DFT results

La₂I₂Br (C2/m) by r2SCAN+D4 → formation energy -1.56 eV/atom
Ga₂B₃ (P-3m1) by r2SCAN → formation energy 0.33 eV/atom
RuAuF₇ (P2₁/m) by HSE06+D3 → formation energy -1.43 eV/atom
Al2Ge3N4 (Pca21) by r2SCAN → formation energy -0.70 eV/atom